Computed values

BaBeUN3 [P21/m] was studied in r2SCAN shifted to the HSE06 gap, where its calculated absorption edge offset above Eg equals 0.11 eV, its threshold energy for direct absorption of 10 per micrometer equals 4.05 eV, its direct absorption coefficient at 589 nm equals 0.00 per μm and its η_max of an ideal 0.5 μm thick solar cell (direct transitions only) equals 12.8 %.
Rb₂Pb₂Te₂Se [C2/m] was studied in r2SCAN+rVV10 shifted to the HSE06 gap, where its calculated absorption edge offset above Eg equals 0.11 eV, its threshold energy for direct absorption of 10 per micrometer equals 2.02 eV, its direct absorption coefficient at 589 nm equals 18 per μm and its η_max of an ideal 0.5 μm thick solar cell (direct transitions only) equals 28.9 %.
PbTbCuSe3 [Pnma] was studied in r2SCAN shifted to the HSE06 gap (remark: 4f levels left out), where its calculated absorption edge offset above Eg equals 0.09 eV, its threshold energy for direct absorption of 10 per micrometer equals 2.70 eV, its direct absorption coefficient at 589 nm equals 0.00 per μm and its η_max of an ideal 0.5 μm thick solar cell (direct transitions only) equals 17.4 %.
Within r2SCAN+rVV10 shifted to the HSE06 gap, NaAg2SbS4 [I-42m] is found to have a calculated absorption edge offset above Eg of 0.07 eV, a threshold energy for direct absorption of 10 per micrometer of 2.48 eV, a direct absorption coefficient at 589 nm of 4.1 per μm and a η_max of an ideal 0.5 μm thick solar cell (direct transitions only) of 23.8 %.
Within r2SCAN+U shifted to the HSE06 gap, YMn₃(BO₃)₄ [R3] is found to have a calculated absorption edge offset above Eg of 0.25 eV, a threshold energy for direct absorption of 10 per micrometer of 2.94 eV, a direct absorption coefficient at 589 nm of 0.00 per μm and a η_max of an ideal 0.5 μm thick solar cell (direct transitions only) of 7.3 %.
Within r2SCAN+rVV10 shifted to the HSE06 gap, GeAs4Se7 [P-3m1] is found to have a calculated absorption edge offset above Eg of 0.13 eV, a threshold energy for direct absorption of 10 per micrometer of 1.16 eV, a direct absorption coefficient at 589 nm of 70 per μm and a η_max of an ideal 0.5 μm thick solar cell (direct transitions only) of 22.2 %.
Fe₂PoCl₈ [C2/m] was studied in r2SCAN+U+rVV10 shifted to the HSE06 gap, where its calculated absorption edge offset above Eg equals 0.09 eV, its threshold energy for direct absorption of 10 per micrometer equals 3.40 eV, its direct absorption coefficient at 589 nm equals 0.00 per μm and its η_max of an ideal 0.5 μm thick solar cell (direct transitions only) equals 11.5 %.
Within r2SCAN shifted to the HSE06 gap, ordered Mg₀.₅Hg₀.₅S [Cm] is found to have a calculated absorption edge offset above Eg of 0.10 eV, a threshold energy for direct absorption of 10 per micrometer of 3.42 eV, a direct absorption coefficient at 589 nm of 0.00 per μm and a η_max of an ideal 0.5 μm thick solar cell (direct transitions only) of 9.8 %.
RbCeNiS₃ [Cmcm] was studied in r2SCAN+rVV10 shifted to the HSE06 gap, where its calculated absorption edge offset above Eg equals 0.09 eV, its threshold energy for direct absorption of 10 per micrometer equals 1.92 eV, its direct absorption coefficient at 589 nm equals 35 per μm and its η_max of an ideal 0.5 μm thick solar cell (direct transitions only) equals 27.2 %.
Within r2SCAN shifted to the HSE06 gap, Ag2PuO4 [P2/m] is found to have a calculated absorption edge offset above Eg of 0.02 eV, a threshold energy for direct absorption of 10 per micrometer of 2.11 eV, a direct absorption coefficient at 589 nm of 9.4 per μm and a η_max of an ideal 0.5 μm thick solar cell (direct transitions only) of 25.3 %.
BaYAgS₃ [Cmcm] was studied in r2SCAN shifted to the HSE06 gap, where its calculated absorption edge offset above Eg equals 0.53 eV, its threshold energy for direct absorption of 10 per micrometer equals 4.07 eV, its direct absorption coefficient at 589 nm equals 0.00 per μm and its η_max of an ideal 0.5 μm thick solar cell (direct transitions only) equals 3.6 %.
Rb₂Li₄BiSb [Pmm2] was studied in r2SCAN+rVV10 shifted to the HSE06 gap, where its calculated absorption edge offset above Eg equals 0.58 eV, its threshold energy for direct absorption of 10 per micrometer equals 2.36 eV, its direct absorption coefficient at 589 nm equals 4.6 per μm and its η_max of an ideal 0.5 μm thick solar cell (direct transitions only) equals 22.2 %.